Simulation summary

| crystal | measured | theory | D_calc [g/cm^3] | atomisation energy per atom [eV per atom] | D(EF) [per eV per atom] |
|---|---|---|---|---|---|
| skutterudite cobalt triphosphide | density 4.41 g/cm³ (skutterudite, 298 K, X-ray density) | r2SCAN | 4.44 | 4.23 | 0.015 |